First-principles data

| Crystal | Space group | System | Theory | Remark | Result |
|---|---|---|---|---|---|
| ordered HgGe0.5Si0.5As2 | I-4 | Ge_Hg, Wyckoff site 2a, x = 0, y = 0, z = 0 | r²SCAN+rVV10 with HSE06 band edges | further charges may be stable | (2+/+) CTL above the VBM 0.09 eV; (2+/+) CTL below the CBM 0.01 eV; (+/0) CTL above the VBM 0.09 eV; donor ionization energy (+/0) 0.00 eV |
| CsAg5Te3 | P4_2/mnm | F_Te, Wyckoff 4f, x = 0.4, y = 0.4, z = 0 | hybrid DFT (HSE06) | - | (+/0) CTL above the VBM 0.51 eV; donor ionization energy (+/0) 0.01 eV |